Simulation summary

Crystal, Space group, Theory, Remark, Result
SrAu3Sn3, Pmmn, SevenNet-0 (machine-learned potential), doubtful: it relaxed to a cell whose proportions differ from the given one's by over 8%, G_Hill 9.65 GPa; Young's modulus (Voigt–Reuss–Hill average) 27.38 GPa; Poisson's ratio from the Hill-averaged bulk and shear moduli 0.418; polycrystalline longitudinal sound velocity 2.652 km s⁻¹; transverse elastic wave velocity in the polycrystal 0.995 km s⁻¹; θD^el 114.7 K
RbSrCl3, P4/mbm, DFT (PBEsol), -, G_Hill 9.50 GPa; Young's modulus (Voigt–Reuss–Hill average) 25.10 GPa; c11 29.29 GPa; c12 21.69 GPa; c13 11.90 GPa; c33 64.90 GPa
In7GaSe8, Cm, rVV10, -, G_Hill 14.28 GPa; Young's modulus (Voigt–Reuss–Hill average) 36.69 GPa; Poisson's ratio from the Hill-averaged bulk and shear moduli 0.285
Sc3Ag3Te4Se2, C2/m, DFT (PBEsol), -, G_Hill 23.05 GPa; Young's modulus (Voigt–Reuss–Hill average) 61.75 GPa; formation energy referenced to the P-3m1 phases of ScAgTe2 and ScAgSe2 7.398 meV atom⁻¹; Poisson's ratio from the Hill-averaged bulk and shear moduli 0.339; polycrystalline longitudinal sound velocity 3.795 km s⁻¹; transverse elastic wave velocity in the polycrystal 1.872 km s⁻¹
MgAg2SiS4, I-42m, DFT (PBEsol), -, G_Hill 18.05 GPa; Young's modulus (Voigt–Reuss–Hill average) 49.75 GPa; c11 84.10 GPa; c12 61.39 GPa; c13 59.28 GPa; c33 84.14 GPa
Mg2BeCd3Te6, P3m1, DFT (PBEsol), -, G_Hill 13.90 GPa; Young's modulus (Voigt–Reuss–Hill average) 37.50 GPa; c11 60.48 GPa; c12 30.82 GPa
Sr4SnSiO8, F222, r2SCAN meta-GGA, -, G_Hill 29.13 GPa; Young's modulus (Voigt–Reuss–Hill average) 78.30 GPa; formation energy referenced to the Fddd phases of Sr2SiO4 and Sr2SnO4 23.86 meV atom⁻¹; Poisson's ratio from the Hill-averaged bulk and shear moduli 0.344; polycrystalline longitudinal sound velocity 5.221 km s⁻¹; transverse elastic wave velocity in the polycrystal 2.547 km s⁻¹
La3Fe2Sb3O14, R-3m, SevenNet-0 (machine-learned potential), -, G_Hill 61.82 GPa; Young's modulus (Voigt–Reuss–Hill average) 162.1 GPa; c11 222.9 GPa; c12 96.15 GPa; c13 101.6 GPa; c33 245.8 GPa
MnFe2CoNi6, P2_1/m, PET-OMat-S (machine-learned potential), -, G_Hill 85.11 GPa; Young's modulus (Voigt–Reuss–Hill average) 219.7 GPa; maximum zone-centre phonon frequency ω_max of the modelled cell 286.2 cm^-1; formation energy referenced to the P21/m phases of MnFe3Ni6 and MnCo3Ni6 -13.07 meV atom⁻¹; Poisson's ratio from the Hill-averaged bulk and shear moduli 0.291; polycrystalline longitudinal sound velocity 5.806 km s⁻¹
PbVAsO6, P312, SevenNet-0 (machine-learned potential), -, G_Hill 34.44 GPa; Young's modulus (Voigt–Reuss–Hill average) 92.27 GPa; c11 188.6 GPa; c12 101.8 GPa; c13 58.48 GPa; c33 106.3 GPa
LiBa2Sr2B3N6, Fmmm, PET-OMAD-S (machine-learned potential), -, G_Hill 42.06 GPa; Young's modulus (Voigt–Reuss–Hill average) 105.0 GPa; maximum zone-centre phonon frequency ω_max of the modelled cell 1650 cm^-1; Poisson's ratio from the Hill-averaged bulk and shear moduli 0.249; polycrystalline longitudinal sound velocity 5.357 km s⁻¹; transverse elastic wave velocity in the polycrystal 3.099 km s⁻¹
zinc-blende aluminum phosphide, -, r2SCAN meta-GGA, -, G_Hill 51.61 GPa; Young's modulus (Voigt–Reuss–Hill average) 130.1 GPa; c11 137.3 GPa; c12 67.15 GPa; c44 66.83 GPa; Poisson's ratio from the Hill-averaged bulk and shear moduli 0.261
Ti3Pd4Sb4, I-42m, PET-MAD-S 1.6 (machine-learned potential), -, G_Hill 33.53 GPa; Young's modulus (Voigt–Reuss–Hill average) 90.81 GPa; c11 131.5 GPa; c12 93.98 GPa; c13 88.79 GPa; c33 128.6 GPa
In2AlGaSe4, P1, r2SCAN meta-GGA, -, G_Hill 10.43 GPa; Young's modulus (Voigt–Reuss–Hill average) 26.11 GPa; maximum zone-centre phonon frequency ω_max of the modelled cell 383.5 cm^-1; formation energy referenced to the P-1 phases of InAlSe2 and InGaSe2 1.683 meV atom⁻¹; Poisson's ratio from the Hill-averaged bulk and shear moduli 0.253; polycrystalline longitudinal sound velocity 2.568 km s⁻¹
Y4Au4Si3Ge, Cm, DFT (PBEsol), -, G_Hill 48.36 GPa; Young's modulus (Voigt–Reuss–Hill average) 125.2 GPa; maximum zone-centre phonon frequency ω_max of the modelled cell 326.4 cm^-1; formation energy referenced to the P63mc phases of YAuSi and YAuGe 2.076 meV atom⁻¹; Poisson's ratio from the Hill-averaged bulk and shear moduli 0.295; polycrystalline longitudinal sound velocity 4.284 km s⁻¹
Hf2PdSi2, C2/m, PET-OMat-S (machine-learned potential), -, G_Hill 70.21 GPa; Young's modulus (Voigt–Reuss–Hill average) 183.7 GPa; Poisson's ratio from the Hill-averaged bulk and shear moduli 0.308; polycrystalline longitudinal sound velocity 4.959 km s⁻¹; transverse elastic wave velocity in the polycrystal 2.611 km s⁻¹; θD^el 339.7 K
NbW4Mo, Amm2, PET-MAD-S 1.6 (machine-learned potential), -, G_Hill 107.7 GPa; Young's modulus (Voigt–Reuss–Hill average) 275.0 GPa; Poisson's ratio from the Hill-averaged bulk and shear moduli 0.277; polycrystalline longitudinal sound velocity 4.705 km s⁻¹; transverse elastic wave velocity in the polycrystal 2.614 km s⁻¹; θD^el 342.3 K
Sc2Mn2CoAl, C2/m, PET-OMat-S (machine-learned potential), -, G_Hill 58.21 GPa; Young's modulus (Voigt–Reuss–Hill average) 145.6 GPa; maximum zone-centre phonon frequency ω_max of the modelled cell 396.6 cm^-1; formation energy referenced to the R-3m phases of Sc2Mn3Al and Sc2Co3Al 7.059 meV atom⁻¹; Poisson's ratio from the Hill-averaged bulk and shear moduli 0.250; polycrystalline longitudinal sound velocity 5.716 km s⁻¹
Fe7Co, I4/mmm, MACE-MPA-0 (machine-learned potential), -, G_Hill 102.4 GPa; Young's modulus (Voigt–Reuss–Hill average) 264.9 GPa; c11 369.1 GPa; c12 103.2 GPa; c13 167.1 GPa; c33 303.9 GPa
BaSr2CaMg4Co4Ga8, I4/mmm, MACE-MPA-0 (machine-learned potential), -, G_Hill 29.59 GPa; Young's modulus (Voigt–Reuss–Hill average) 74.84 GPa; maximum zone-centre phonon frequency ω_max of the modelled cell 351.1 cm^-1; formation energy referenced to the P4/mmm phases of BaSrMg2Co2Ga4 and SrCaMg2Co2Ga4 0.323 meV atom⁻¹; Poisson's ratio from the Hill-averaged bulk and shear moduli 0.265; polycrystalline longitudinal sound velocity 4.366 km s⁻¹
Ca2CdSbBi, Cmc21, DFT (PBEsol), -, G_Hill 22.57 GPa; Young's modulus (Voigt–Reuss–Hill average) 56.44 GPa; Poisson's ratio from the Hill-averaged bulk and shear moduli 0.251; polycrystalline longitudinal sound velocity 3.375 km s⁻¹; transverse elastic wave velocity in the polycrystal 1.947 km s⁻¹; θD^el 209.0 K
MgSc3Ir2, P4/mmm, PET-MAD-S 1.6 (machine-learned potential), -, G_Hill 31.83 GPa; Young's modulus (Voigt–Reuss–Hill average) 83.32 GPa; c11 135.4 GPa; c12 56.19 GPa; c13 65.93 GPa; c33 66.02 GPa
La6BiSbO6, Cm, MACE-MPA-0+D3(BJ) (machine-learned potential), -, G_Hill 31.70 GPa; Young's modulus (Voigt–Reuss–Hill average) 84.14 GPa; maximum zone-centre phonon frequency ω_max of the modelled cell 439.5 cm^-1; formation energy referenced to the C2/m phases of La3BiO3 and La3SbO3 2.347 meV atom⁻¹; Poisson's ratio from the Hill-averaged bulk and shear moduli 0.327; polycrystalline longitudinal sound velocity 4.238 km s⁻¹
NiSnSb, R-3m, MACE-MPA-0 (machine-learned potential), -, G_Hill 16.34 GPa; Young's modulus (Voigt–Reuss–Hill average) 46.02 GPa; c11 105.3 GPa; c12 71.54 GPa; c13 75.19 GPa; c33 99.64 GPa